DFT results

ωB97M-V//ωB97X-D3(BJ) predicts that gaseous SnCl2(AsH3) (name: (arsine)dichlorotin) has a Cl 3p AO contribution to the ionized MO (vertical ionization) of 36 %, a Sn 5s AO contribution to the ionized MO (vertical ionization) of 30 %, a Sn 5p AO contribution to the ionized MO (vertical ionization) of 21 %, an As 4p AO contribution to the ionized MO (vertical ionization) of 7 % and a r.m.s. radius of the orbital that loses an electron on vertical ionisation of 2.2 Å.
ωB97M-V//ωB97X-D3(BJ) gives gaseous AuCl(N2) (name: chloro(dinitrogen)gold) a Cl 3p AO contribution to the ionized MO (vertical ionization) of 81 %, an Au 5d AO contribution to the ionized MO (vertical ionization) of 16 % and a r.m.s. radius of the orbital that loses an electron on vertical ionisation of 1.6 Å.
ωB97M-V//ωB97X-D3(BJ) gives gaseous ClCO (name: chloroformyl radical) a Cl 3p AO contribution to the ionized MO (vertical ionization) of 29 %, a C 2p AO contribution to the ionized MO (vertical ionization) of 23 %, an O 2p AO contribution to the ionized MO (vertical ionization) of 22 %, a C 2s AO contribution to the ionized MO (vertical ionization) of 22 % and a r.m.s. radius of the orbital that loses an electron on vertical ionisation of 1.5 Å.
ωB97M-V//ωB97X-D3(BJ) gives gaseous CuCl(CO) (name: carbonylchlorocopper) a Cl 3p AO contribution to the ionized MO (vertical ionization) of 78 %, a Cu 3d AO contribution to the ionized MO (vertical ionization) of 18 % and a r.m.s. radius of the orbital that loses an electron on vertical ionisation of 1.5 Å.
ωB97M-V//ωB97X-D3(BJ) predicts that gaseous HfCl4(NHMe2) (name: tetrachloro(dimethylamine)hafnium) has a Cl 3p AO contribution to the ionized MO (vertical ionization) of 98 % and a r.m.s. radius of the orbital that loses an electron on vertical ionisation of 2.2 Å.
ωB97M-V//ωB97X-D3(BJ) predicts that gaseous GeH2FCl (name: chlorofluorogermane) has a Cl 3p AO contribution to the ionized MO (vertical ionization) of 72 %, a H 1s AO contribution to the ionized MO (vertical ionization) of 22 % and a r.m.s. radius of the orbital that loses an electron on vertical ionisation of 1.7 Å.
ωB97M-V//ωB97X-D3(BJ) predicts that gaseous PtCl2(CO) (name: carbonyldichloroplatinum) has a Cl 3p AO contribution to the ionized MO (vertical ionization) of 60 %, a Pt 5d AO contribution to the ionized MO (vertical ionization) of 39 % and a r.m.s. radius of the orbital that loses an electron on vertical ionisation of 2.0 Å.
ωB97M-V//ωB97X-D3(BJ) predicts that gaseous SiFCl3 (name: trichlorofluorosilane) has a Cl 3p AO contribution to the ionized MO (vertical ionization) of 100 % and a r.m.s. radius of the orbital that loses an electron on vertical ionisation of 2.2 Å.
ωB97M-V//ωB97X-D3(BJ) gives gaseous NiCl2(AsH3) (name: (arsine)dichloronickel) (remark: spin-contaminated) a Cl 3p AO contribution to the ionized MO (vertical ionization) of 43 %, an As 4p AO contribution to the ionized MO (vertical ionization) of 25 %, a Ni 3d AO contribution to the ionized MO (vertical ionization) of 16 %, an As 4s AO contribution to the ionized MO (vertical ionization) of 8 %, a H 1s AO contribution to the ionized MO (vertical ionization) of 4 % and a r.m.s. radius of the orbital that loses an electron on vertical ionisation of 2.2 Å.
ωB97M-V//ωB97X-D3(BJ) gives gaseous GaF2Cl (name: chlorodifluorogallium) a Cl 3p AO contribution to the ionized MO (vertical ionization) of 93 %, a F 2p AO contribution to the ionized MO (vertical ionization) of 4 % and a r.m.s. radius of the orbital that loses an electron on vertical ionisation of 1.3 Å.
ωB97M-V//ωB97X-D3(BJ) predicts that gaseous SiCl3(NH3) (name: amminetrichlorosilicon) has a Cl 3p AO contribution to the ionized MO (vertical ionization) of 29 %, a Si 3s AO contribution to the ionized MO (vertical ionization) of 28 %, a Si 3p AO contribution to the ionized MO (vertical ionization) of 27 %, a N 2p AO contribution to the ionized MO (vertical ionization) of 8 %, a vacated-MO fraction outside the free atoms' occupied AO shells (vertical ionization) of 5 % and a r.m.s. radius of the orbital that loses an electron on vertical ionisation of 1.9 Å.
ωB97M-V//ωB97X-D3(BJ) predicts that gaseous PCl2(OiPr) (name: dichloro(isopropoxy)phosphine) has a Cl 3p AO contribution to the ionized MO (vertical ionization) of 43 %, a P 3p AO contribution to the ionized MO (vertical ionization) of 29 %, a P 3s AO contribution to the ionized MO (vertical ionization) of 18 % and a r.m.s. radius of the orbital that loses an electron on vertical ionisation of 1.9 Å.